- tetragonal SrLaRu2Ge2 (P4mm), [100]–[001] shear strain: +4.5%: MACE-MPA-0 (machine-learned potential) E_strain 3.808 meV/atom, shear stress 1.167 GPa
- trigonal copper(II) sulfide (P3m1): r²SCAN density of states within about 0.4 eV of the Fermi energy 0.781 states/eV per atom